formula	case	functional	remark	binding energy E$_{b}$ of the germanium 3d5/2 level with respect to the vacuum level of the surface without adsorbates (calibrated to one measured line) [eV]	XPS chemical shift of Ge 3d5/2 from the substrate component [eV]
p(2×2) asymmetric-dimer reconstruction of clean Ge(100)	surface Ge atom (bonded to 3 Ge, and to Cl of the adsorbate; 0.5 Å below the adsorbate-free surface's top heavy atom) beside reacted SiH2Cl2 (split into ClH2Si (on Ge) and Cl (on Ge)), coverage 0.78 × 10¹⁴ cm⁻²	PBEsol ΔSCF on r²SCAN+rVV10 geometries	its lab check passed, but had no case like this; a 3p hole stands in for the 3d one; other products may be lower	34.27	0.44